Simulation summary

At the GGA-PBEsol level, the band of the bend of OH bonded to Si (mixed with the rock of CH3 bonded to Si; Si-O stretch of OH bonded to Si; 2 modes per cell) at the reacting site after the step O-H* + SiMe3(NMe2) → O-SiMe3* + HNMe2 on α-cristobalite SiO2(101) with 4.9 single silanols per nm² (1.6 nm² cell) (remark: not checked against measurements; the product may have lower forms; rough, from few k-points) shows an infrared band strength per cell, summed over the two in-plane axes of 100 km/mol.